DFT results

bond-breaking step HCN* → CH* + N* on fluorine-precovered ruthenium (0001), 7.9 F nm⁻², surface cell area 1.02 nm²
functional: harmonic transition-state theory on RPBE//rev-vdW-DF2
remark: the layer rearranges into a higher form than its reference, and a lower one may exist; the barrier may be too low, as DFT didn't follow the whole path; any barrier to entering the layer is left out
log10 of the reactive sticking coefficient at 300 °C, neglecting site blocking by the layer: -9.7

bond-breaking step MoO₂Cl₂* → MoO₂Cl* + Cl* on hydrogen-precovered molybdenum (321), 10.8 H nm⁻², surface cell area 1.11 nm²
functional: harmonic transition-state theory on r2SCAN+rVV10//rev-vdW-DF2
remark: the same calculation in rev-vdW-DF2 missed its lab check on clean surfaces' barriers; the layer rearranges into a higher form than its reference, and a lower one may exist; may be too fast, as any rise to the separated fragments isn't counted
log10 of the reactive sticking coefficient at 300 °C, neglecting site blocking by the layer: 0.0

reaction Cu(iPr-amd)* → Cu* + iPr-amd* on Al-terminated θ-CuAl2(001) precovered with 21.9 Cu per nm², 1.83 nm² cell, iPr-amd: N,N'-diisopropylacetamidinate
functional: harmonic transition-state theory on r2SCAN+rVV10//rev-vdW-DF2
remark: the same calculation in rev-vdW-DF2 missed its lab check on clean surfaces' barriers; the saddle has no imaginary mode on a rigid slab; the surface itself rearranges; counts from the reactant's rearranged layer; the layer is metastable; may be too fast, as any rise to the separated fragments isn't counted
log10 of the reactive sticking coefficient at 300 °C: 0.0

reaction Rh(acac)3* → Rh(CH3C(O)CHC(CH2)O)(acac)2* + H* on Rh(111) precovered with 1.3 acac per nm², 1.57 nm² cell, acac: acetylacetonate
functional: harmonic transition-state theory on r2SCAN+rVV10//rev-vdW-DF2
remark: the same calculation in rev-vdW-DF2 missed its lab check on clean surfaces' barriers; any barrier to entering the layer is left out; the slab's lower magnetic state isn't used; may be too fast, as any rise to the separated fragments isn't counted
log10 of the reactive sticking coefficient at 300 °C, neglecting site blocking by the layer: 0.0

formation of Cl* and H* from HCl* on Si-terminated tetragonal MoSi₂(112) precovered with 9.7 × 10¹⁴ F atoms/cm², surface cell area 1.24 nm²
functional: harmonic transition-state theory on optB88-vdW//rev-vdW-DF2
remark: the same calculation in rev-vdW-DF2 missed its lab check on clean surfaces' barriers; the surface itself rearranges; may include a further rebuilding of the surface; any barrier to entering the layer is left out
log10 of the reactive sticking coefficient at 300 °C, neglecting site blocking by the layer: -4.4

reaction AlCl3* → AlCl2* + Cl* on Al/Ni-terminated NiAl(110) precovered with 7.5 Cl per nm², surface cell area 0.94 nm²
functional: harmonic transition-state theory on r2SCAN+rVV10//rev-vdW-DF2
remark: the same calculation in rev-vdW-DF2 missed its lab check on clean surfaces' barriers; the barrier may be too high, as the path starts above the reactants' lowest state; the saddle has no imaginary mode on a rigid slab; any barrier to entering the layer is left out; may be too fast, as any rise to the separated fragments isn't counted
log10 of the reactive sticking coefficient at 300 °C, neglecting site blocking by the layer: -7.1

reaction Ir(MeCp)(cod)* → Ir(cyclo[CCH2CH2CHCHCH2CH2CH])(MeCp)* + H* on Ir(111) precovered with 1.2 (MeCp) per nm², 1.61 nm² cell, cod: 1,5-cyclooctadiene
functional: harmonic transition-state theory on optB88-vdW//rev-vdW-DF2
remark: the same calculation in rev-vdW-DF2 missed its lab check on clean surfaces' barriers; the barrier may be too high, as the path starts above the reactants' lowest state; any barrier to entering the layer is left out; may be too fast, as any rise to the separated fragments isn't counted
log10 of the reactive sticking coefficient at 300 °C, neglecting site blocking by the layer: -1.9

SiCl₂I₂* dissociation to SiClI₂* + Cl* on Si-terminated RhSi(011), a MnP-type structure indexed with b < a < c
functional: harmonic transition-state theory on RPBE//rev-vdW-DF2
remark: a reactant or product has no intact minimum; further bonds break past the saddle
log10 of the reactive sticking coefficient at 300 °C: -9.8

reaction HCl* → Cl* + H* on Ni/Si-terminated NiSi(111) precovered with 3.5 Cl per nm², surface cell area 1.16 nm²
functional: harmonic transition-state theory on RPBE//rev-vdW-DF2
log10 of the reactive sticking coefficient at 300 °C, neglecting site blocking by the layer: -7.3

SiClI₃(ads) → SiI₃(ads) + Cl(ads) on TiSi(210) (Si termination, b < c < a setting)
functional: harmonic transition-state theory on RPBE//rev-vdW-DF2
remark: an earlier saddle may be higher; it probably has a faster way to split; no saddle was found on the path
log10 of the reactive sticking coefficient at 300 °C: -2.0

reaction CH3C(CH2)CH3* → CH3C(CH2)CH2* + H* on Al-terminated RuAl(100) precovered with 1.9 tmm per nm², 1.07 nm² cell, tmm: trimethylenemethane
functional: harmonic transition-state theory on rev-vdW-DF2
remark: this method missed its lab check on clean surfaces' barriers; any barrier to entering the layer is left out
log10 of the reactive sticking coefficient at 300 °C, neglecting site blocking by the layer: -6.4

surface reaction SiI₂_ad → SiI_ad + I_ad on Si-precovered, Si-terminated C54-TiSi₂(111) (17.6 Si_ad nm⁻²), surface cell area 1.36 nm²
functional: harmonic transition-state theory on RPBE//rev-vdW-DF2
remark: the layer has a lower arrangement that the search missed; the surface itself rearranges; the layer rearranges into a lower form than its reference; the search may have missed a lower arrangement of the layer
log10 of the reactive sticking coefficient at 300 °C: 0.0

splitting of the adsorbed aluminum acetylacetonate complex Al(acac)I2 into surface-bound Al(acac)I and I species on CoAl(110) terminated by a mixed Al–Co plane, acac: acetylacetonate
functional: harmonic transition-state theory on rev-vdW-DF2
remark: this method missed its lab check on barriers; the barrier may be far too high, as the path may not begin at the reactant's lowest pose
log10 of the reactive sticking coefficient at 300 °C: 0.0